* gas-phase dissociative electron attachment e⁻ + SiI(OMe)2 → SiI(OMe)⁻ + OCH3: B2GP-PLYP-D3(BJ)//ωB97X-D3(BJ) (remark: not checked against measurements) thermochemical threshold energy at 0 K 2.20 eV